- monoclinic HfO2, Nb substitutional on Hf complexed with a C substitutional on O (Nb_Hf–C_O), charge -2, spin 1/2, on the O site with 4 Hf at a mean 2.20 Å, about C1 symmetry, nucleus: Hf with 6 O at 2.06 to 2.27 Å and 1 C at 2.20 Å, 3.43 Å from the atom with the most spin: DD-PBE0 on HSE06 geometries (remark: hardly checked against measurements for such a metal; the isotropic part lacks core polarization) isotropic ¹⁷⁷Hf hyperfine coupling a 14.8 MHz, axial ¹⁷⁷Hf hyperfine coupling b (A∥ = a + 2b) -0.59 MHz